Computed values

crystal & space group & method & remark & highest Γ-point phonon frequency of the simulation cell [cm-1] \\
\hline
TiAg3 & I4/mmm & SevenNet-l3i5 (machine-learned potential) & doubtful: it relaxed to a cell whose proportions differ from the given one's by over 8% & 199.3 \\